First-principles data

At the r²SCAN level, Zr5Pb3Se in P63/mcm, no. 193 shows a free-carrier plasma energy without interband screening of 2.28 eV, a lowest unscreened intraband plasma energy over electric-field directions of 1.94 eV, a first (lowest) plasmon energy of 16.26 eV, a solar absorptance αs (opaque) of 49 %, a VLT (10 nm film) of 28 % and a hyperbolic bandwidth of 0.00 eV. According to r²SCAN, LaRhPt in Imma, no. 74 has a free-carrier plasma energy without interband screening of 3.83 eV, a lowest unscreened intraband plasma energy over electric-field directions of 3.72 eV, a first (lowest) plasmon energy of 10.61 eV, a negative of the ratio of the real to the imaginary part of the permittivity at 633 nm of 0.30, a solar absorptance αs (opaque) of 40 % and a VLT (10 nm film) of 22 %. At the r²SCAN level, YScAg4 in P4/mmm shows a free-carrier plasma energy without interband screening of 4.27 eV, a lowest unscreened intraband plasma energy over electric-field directions of 3.86 eV, a first (lowest) plasmon energy of 10.40 eV, a solar absorptance αs (opaque) of 48 %, a VLT (10 nm film) of 26 % and a hyperbolic bandwidth of 0.00 eV. At the r²SCAN level, YCu2 in P6/mmm, no. 191 shows a free-carrier plasma energy without interband screening of 5.57 eV, a lowest unscreened intraband plasma energy over electric-field directions of 4.57 eV, a first (lowest) plasmon energy of 5.48 eV, a negative of the ratio of the real to the imaginary part of the permittivity at 633 nm of 1.7, a solar absorptance αs (opaque) of 28 % and a VLT (10 nm film) of 50 %. At the r²SCAN level, Ca10Pt7Si3 in P63/mcm shows a free-carrier plasma energy without interband screening of 1.21 eV, a lowest unscreened intraband plasma energy over electric-field directions of 1.06 eV, a first (lowest) plasmon energy of 10.35 eV, a negative of the ratio of the real to the imaginary part of the permittivity at 633 nm of 0.51, a solar absorptance αs (opaque) of 44 % and a VLT (10 nm film) of 37 %. According to r²SCAN+rVV10, LaY2AcSe4 in P2/m, no. 10 has a free-carrier plasma energy without interband screening of 5.19 eV, a lowest unscreened intraband plasma energy over electric-field directions of 5.09 eV, a first (lowest) plasmon energy of 2.65 eV, a width of the transparency window above the plasmon of 0.00 eV, a negative of the ratio of the real to the imaginary part of the permittivity at 633 nm of 1.4 and a solar absorptance αs (opaque) of 35 %. According to r²SCAN, InGa8Al2 in C2/m has a free-carrier plasma energy without interband screening of 6.68 eV, a lowest unscreened intraband plasma energy over electric-field directions of 6.51 eV, a first (lowest) plasmon energy of 13.55 eV, a negative of the ratio of the real to the imaginary part of the permittivity at 633 nm of 0.84, a solar absorptance αs (opaque) of 19 % and a VLT (10 nm film) of 9 %. At the r²SCAN level, Y3Mg3Pt2Cu in P-62m, no. 189 shows a free-carrier plasma energy without interband screening of 3.79 eV, a lowest unscreened intraband plasma energy over electric-field directions of 2.99 eV, a negative of the ratio of the real to the imaginary part of the permittivity at 633 nm of 0.36, a solar absorptance αs (opaque) of 35 %, a VLT (10 nm film) of 27 % and a ⟨ε2^inter⟩ (800–2500 nm) of 41. According to r²SCAN, Fe2AlSi in P4/mmm, no. 123 has a free-carrier plasma energy without interband screening of 5.27 eV, a solar absorptance αs (opaque) of 49 %, a VLT (10 nm film) of 26 % and a ⟨ε2^inter⟩ (800–2500 nm) of 5.7. At the r²SCAN level, W3PdB3 in Cmcm, no. 63 shows a free-carrier plasma energy without interband screening of 4.19 eV, a lowest unscreened intraband plasma energy over electric-field directions of 4.12 eV, a solar absorptance αs (opaque) of 42 %, a VLT (10 nm film) of 17 %, a hyperbolic bandwidth of 0.00 eV and a ⟨ε2^inter⟩ (800–2500 nm) of 41. According to r²SCAN, Zr2Si2SeS in P4mm has a free-carrier plasma energy without interband screening of 1.95 eV, a lowest unscreened intraband plasma energy over electric-field directions of 0.95 eV, a first (lowest) plasmon energy of 19.48 eV, a solar absorptance αs (opaque) of 54 %, a VLT (10 nm film) of 31 % and a hyperbolic bandwidth of 0.17 eV. At the r²SCAN level, Sr2RhAuIn4 in Amm2 shows a free-carrier plasma energy without interband screening of 3.91 eV, a lowest unscreened intraband plasma energy over electric-field directions of 3.23 eV, a first (lowest) plasmon energy of 11.10 eV, a negative of the ratio of the real to the imaginary part of the permittivity at 633 nm of 0.05, a solar absorptance αs (opaque) of 41 % and a VLT (10 nm film) of 28 %. At the r²SCAN level, CaPt4P2 in P42/mnm, no. 136 shows a free-carrier plasma energy without interband screening of 3.62 eV, a lowest unscreened intraband plasma energy over electric-field directions of 3.57 eV, a first (lowest) plasmon energy of 16.90 eV, a negative of the ratio of the real to the imaginary part of the permittivity at 633 nm of 0.20, a solar absorptance αs (opaque) of 42 % and a VLT (10 nm film) of 29 %. According to r²SCAN, W3CoB4 in Pmm2, no. 25 has a free-carrier plasma energy without interband screening of 4.12 eV, a lowest unscreened intraband plasma energy over electric-field directions of 2.99 eV, a solar absorptance αs (opaque) of 41 %, a VLT (10 nm film) of 20 %, a hyperbolic bandwidth of 0.00 eV and a ⟨ε2^inter⟩ (800–2500 nm) of 46. According to r²SCAN, WPd9Cu2 in P4/mmm, no. 123 has a free-carrier plasma energy without interband screening of 3.55 eV, a lowest unscreened intraband plasma energy over electric-field directions of 3.35 eV, a first (lowest) plasmon energy of 8.32 eV, a negative of the ratio of the real to the imaginary part of the permittivity at 633 nm of 0.39, a solar absorptance αs (opaque) of 33 % and a VLT (10 nm film) of 18 %. At the r²SCAN level, Ti3VGa2 in Cmmm, no. 65 shows a free-carrier plasma energy without interband screening of 2.72 eV, a lowest unscreened intraband plasma energy over electric-field directions of 2.62 eV, a first (lowest) plasmon energy of 17.17 eV, a solar absorptance αs (opaque) of 45 %, a VLT (10 nm film) of 22 % and a hyperbolic bandwidth of 0.00 eV.